DFT results

crystal & space group & method & heat of formation [eV atom⁻¹] \\
\hline
BeAl$_{4}$GeN$_{6}$ & P2$_{1}$, #4 & HSEsol & -1.32 \\